We ran r²SCAN+rVV10 on Sr<sub>2</sub>Cr<sub>3</sub>As<sub>2</sub>O<sub>2</sub> (#139) and found that its compression modulus is 80 GPa.